First-principles data

scheelite-type ScVO4 (I41/a), Mn substituting for V, 1 in 4 | MS-B86bl | total spin magnetic moment of the cell: 1.998 μ_B | highest spin magnetic moment among all atomic sites: 1.614 μ_B
silicon(IV) oxide (SiO2) (Cmc2_1, #36), nitrogen on the oxygen site (site 2 of 5), 1 out of 16 | vdW-DF-C09 | total spin magnetic moment of the cell: 1 μ_B | highest spin magnetic moment among all atomic sites: 0.704 μ_B